Simulation summary

We ran PBEsol on epsilon-Cu3Sn (space group Pmmn) (+3% shear strain between [010] and [100]) and found that its density of states within about 0.2 eV of the Fermi energy is 0.266 states/eV per atom, its strain energy is 2.560 meV atom⁻¹ and its τ is 1.903 GPa. We ran MS-B86bl on Al5NAs2Sb2 (space group Cm, no. 8) (pressurized to 0.5 GPa) and found that its density of states within about 0.2 eV of the Fermi energy is 0.070 states/eV per atom. We ran LDA on Sc2MnIr2NiAl2 (space group P-4m2, no. 115) and found that its density of states within about 0.2 eV of the Fermi energy is 0.791 states/eV per atom, its spin polarization around the Fermi energy is -57.50 % and its largest local spin magnetic moment μ_spin is 1.693 Bohr magnetons. When Cu3Si (space group Fm-3m, no. 225) (using the Fe3Si cell parameters) is calculated with r2SCAN+SOC, the density of states within about 0.2 eV of the Fermi energy is 0.204 states/eV per atom. We ran vdW-DF2 on Mg2Cu (space group P-3m1, no. 164) and found that its density of states within about 0.2 eV of the Fermi energy is 0.365 states/eV per atom. When CrSn2 (space group P6222, no. 180) (-1.5% biaxial strain parallel to (0001)) is calculated with r2SCAN+SOC, the density of states within about 0.2 eV of the Fermi energy is 0.578 states/eV per atom, the largest local spin magnetic moment μ_spin is 3.364 Bohr magnetons and the maximum magnitude of the site-projected orbital moment is 0.017 Bohr magnetons. We ran r2SCAN on MnFe5CoNi (space group Immm, no. 71) (+1.5% biaxial strain parallel to (001)) and found that its density of states within about 0.2 eV of the Fermi energy is 0.575 states/eV per atom, its spin polarization around the Fermi energy is -42.45 % and its largest local spin magnetic moment μ_spin is 2.810 Bohr magnetons. We ran HSE12s on an atomically thin sheet of Ge2S3Te (under an in-plane biaxial strain of +1.6%) and found that its density of states within about 0.2 eV of the Fermi energy is 0.166 states/eV per atom. We ran r2SCAN on LaPtAlGe (space group Cmcm, no. 63) (-1% uniaxial strain parallel to [010]) and found that its density of states within about 0.2 eV of the Fermi energy is 0.577 states/eV per atom, its strain energy is 0.558 meV atom⁻¹ and its applied uniaxial stress (σ > 0 for tension) is -0.942 GPa. We ran WC on V7Mo2 (space group C2/m, no. 12) (pressurized to 6 GPa) and found that its density of states within about 0.2 eV of the Fermi energy is 1.333 states/eV per atom. We ran LDA on Ni3Co2 (space group C2/c, no. 15) and found that its density of states within about 0.2 eV of the Fermi energy is 1.141 states/eV per atom, its spin polarization around the Fermi energy is -70.88 % and its largest local spin magnetic moment μ_spin is 1.759 Bohr magnetons. We ran HSE06+D3(BJ) on AuGaSTe (space group P3m1, no. 156) and found that its density of states within about 0.2 eV of the Fermi energy is 0.263 states/eV per atom.